Calculated properties

Within DFT (r2SCAN), PbCuO$_3$ (space group Cc, monoclinic) is found to have a magnetization M of 0.00 μB per atom.
Mg$_9$S$_8$F$_2$ (space group P$\bar{4}$m2, tetragonal) was studied in DFT (PBE), where its magnetization M equals 0.00 μB per atom.
antifluorite K2ReBr6 (space group Fm-3m) was studied in r2SCAN+rVV10, where its magnetization M equals 0.00 μB per atom.
Within DFT (r2SCAN), SrLaZn$_2$ (space group Fm$\bar{3}$m, cubic) is found to have a magnetization M of 0.00 μB per atom.
Ni$_3$Te$_2$S$_2$ (space group R$\bar{3}$m, rhombohedral) was studied in DFT (r2SCAN), where its magnetization M equals 0.00 μB per atom.
Within r2SCANh, Li2HfTeO6 (space group R3) is found to have a magnetization M of 0.00 μB per atom.
Within DFT (r2SCAN), TaON (space group P21/m) is found to have a magnetization M of 0.00 μB per atom.
Within r2SCANh, LiBaTeF (space group P4/nmm, tetragonal) is found to have a magnetization M of 0.00 μB per atom.
Within DFT (PBE), ScNi$_2$Si$_2$ (space group I4/mmm, tetragonal) is found to have a magnetization M of 0.00 μB per atom.
Na$_2$CdSe$_2$ (space group P3m1, trigonal) was studied in DFT (r2SCAN), where its magnetization M equals 0.00 μB per atom.
NbV$_3$O$_4$ (space group P2, monoclinic) was studied in r2SCAN+U (remark: the magnetic order is undecided), where its magnetization M equals 0.00 μB per atom.
Sc2AlSi2 (space group C2/c) was studied in DFT (r2SCAN), where its magnetization M equals 0.00 μB per atom.
Within DFT (PBE), CaCo$_2$O$_4$ (space group I$\bar{4}$, tetragonal) is found to have a magnetization M of 0.18 μB per atom.
Within r2SCAN+rVV10, Na$_2$AgTaS$_4$ (space group I$\bar{4}$2m, tetragonal) is found to have a magnetization M of 0.00 μB per atom.
BiCdO$_2$Cl (space group I4mm, tetragonal) was studied in HSE06+D3, where its magnetization M equals 0.00 μB per atom.
Within DFT (PBE), Y$_2$MgMnO$_6$ (space group P2$_1$/c, monoclinic) is found to have a magnetization M of 0.00 μB per atom.